DFT results

Calculations on tetragonal AcNiSi$_3$ (I4mm, #107) with GGA-PBEsol yield a resistivity ρ at 300 K of 12.8 μΩ·cm. Calculations on orthorhombic Ga$_3$Zr$_2$ (Fdd2, #43) with r2SCAN meta-GGA yield a resistivity ρ at 300 K of 39.5 μΩ·cm. Calculations on CsScPd5Te2 (P4/mmm) with r2SCAN meta-GGA yield a resistivity ρ at 300 K of 60.7 μΩ·cm. Calculations on tetragonal HRhY (P4/mmm, #123) with r2SCAN meta-GGA yield a resistivity ρ at 300 K of 9.3 μΩ·cm.